Calculated properties

According to PBE0-D3(BJ)/SMD//B3LYP-D4, Si nitride Si-N bond cleavage by H3PO4 + H3O⁺ (Si(OH)3-NH2 cluster, water as solvent) (associative mechanism, 3 additional explicit waters, preformed etchant complex at 1 mol/L) (remark: this method missed its lab check; ωB97M-V's Si-N barriers are far below those from measured etch rates) has a Gibbs free energy barrier at 25 °C (largest rise from the reactants or any preceding minimum) of 24.1 kJ/mol and a decadic logarithm of the Eyring–Polanyi rate per bond in s⁻¹ at 25 °C with the pre-formed etchant complex at 1 mol dm⁻³ of 8.6.
According to DFT-r2SCAN, Sb4Zr5 (P63/mcm) has a cell parameter a of 8.825 Å and a c-axis lattice parameter of 5.941 Å.
According to HISS, an O vacancy with added H near the interface of amorphous SiO2 on amorphous InGaZnO4 (model 2) (1.7 Å into the amorphous SiO2 from interface 1) (remark: one site in one model; includes a wider rearrangement of the stack; the passivant doesn't stay bonded at the defect; an unsure charge correction; not checked against measurements) has a hydrogen binding energy (positive when bound, relative to the free atom) for E_F at the top of the valence band of amorphous InGaZnO4 of 6.32 eV and a detachment energy of hydrogen as a free atom when the Fermi level lies at midgap of amorphous InGaZnO4 of 4.55 eV.
At the LAK on r2SCAN geometries level, an In atom (bonded to 5 O; to 6 O without the defect; 3.04 Å from the defect) at interstitial H (charge -1; as a hydroxyl; nearest metals Zn at 2.5 Å, Zn at 2.5 Å, In at 2.6 Å, In at 2.9 Å and In at 3.0 Å) in a-In–Ga–Zn–O with cation ratio In:Ga:Zn = 4:2:3 (remark: such values missed their lab check, which had only other elements; a learned potential made the glass; it may ionize in a larger cell; metals trap two of the electrons, and in HSE06 such forms are almost never as stable as charge +1) shows a C_Q (e²qQ/h) of ¹¹⁵In of -310 MHz.
According to LC-ωPBE-D3(BJ)/SMD//B3LYP-D4 with no outer waters, the aqueous conversion of [TiO(SO4)(H2O)4] (distorted octahedral, singlet, ligand bound by 1 sulfuryl O) to [Ti(SO4)(OH)2(H2O)2] (octahedral, singlet, ligand bound by 2 sulfuryl O) (balanced by liquid water; ligand, in any protonation state: sulfate) (remark: not checked against measurements) has a standard Gibbs energy change at 25 °C of 0.1 kJ/mol.
At the DD-RSH-CAM level, substitutional Zn on the Y site in Al5O12Y3 garnet (remark: a lower state may be missing; a further charge may be stable; this method missed its lab check) shows a most positive stable charge of 3 e and a minimum stable charge state of -1 e.
At the HSE06 + transition-state theory with r2SCAN prefactors level, H interstitial in amorphous In-Ga-O (In:Ga = 3:1) (180-atom supercell, sample 3) (remark: a learned potential made the glass; the activation energy is too high, to judge by measurements) shows a base-10 logarithm of the defect diffusivity in cm²/s at 100 °C in the +1 charge state of -17.3, a base-10 logarithm of the defect diffusivity in cm²/s at 200 °C in the +1 charge state of -13.9, a base-10 logarithm of the defect diffusivity in cm²/s at 300 °C in the +1 charge state of -11.7 and a base-10 logarithm of the defect diffusivity in cm²/s at 400 °C in the +1 charge state of -10.2.
According to scalar-relativistic ωB97M-V, an isolated pair of neutral P atoms (lowest electronic state found, head-on collision, by centre-of-mass energy) (remark: not checked against measurements) has a r_min at 1000 eV of 0.4169 Å and a r_min at 3000 eV of 0.2512 Å.
At the RPBE + defect scattering theory level, N in an interstitial position in Al4Ca (I4/mmm) (remark: not checked against measurements) shows an isotropic average of the dilute-limit defect resistivity per at.% of 30.9 μΩ cm per at.%.
At the RPBE//rev-vdW-DF2 level, adsorbed NiCl2 on Si-terminated NiSi2(111) (remark: the same calculation in rev-vdW-DF2 missed its lab check on binding energies) shows a harmonic ΔG_ads at 200 °C, 10 Pa of -0.90 eV, a harmonic ΔG_ads at 300 °C, 10 Pa of -0.64 eV and a harmonic ΔG_ads at 400 °C, 10 Pa of -0.40 eV.
According to HSE06 on r2SCAN geometries, a Zn atom (bonded to 4 O at 1.91 to 2.13 Å) in a-InZnO (In:Zn = 2:1) (undefected host, quenched structure no. 2) (remark: such values missed their lab check; a learned potential made the glass) has a ⁶⁷Zn quadrupole coupling constant (C_Q) of 25.4 MHz.
According to RPBE, the Σ29 (730)[001] symmetric tilt grain boundary in bcc Ta (remark: the same calculation in r2SCAN missed its lab check) has a grain boundary energy of 1.500 J/m².
According to rev-vdW-DF2, formation of cyclo[CH(SiI)CHCHCHCH]* and I* from cyclo[CH(SiI2)CHCHCHCH]* on the CoSi(100) facet with Co/Si termination (remark: this method missed its lab check; a bond is so stretched that an adsorbate may be little more than its pieces) has an activation barrier relative to the adsorbed reactant of 0.40 eV.
At the LAK level, PRh2 (Fm-3m) (at the r2SCAN equilibrium geometry) shows a ρ₀λ product (constant mean free path approximation) of 9.62 ×10⁻¹⁶ Ω m².
According to r2SCAN with HSE06 band edges + a hydrogenic model with r2SCAN's band mass, interstitial As in beta-MoSi2 (P6222) (in the growth that favours it most, with chemical potentials relative to the elements of -0.02 eV for As) (remark: an unsure finite-size correction; a lower state may be missing; not checked against measurements) has a formation energy (charge 0, Fermi level at VBM) of 9.66 eV.
At the B2GP-PLYP-D3(BJ)//ωB97X-D3(BJ) level, the gas-phase dissociative ionization e⁻ + CFBr → CF⁺ + Br + 2 e⁻ (remark: this method's mean absolute error is over its lab check's limit) shows a thermochemical threshold at 0 K of 11.81 eV.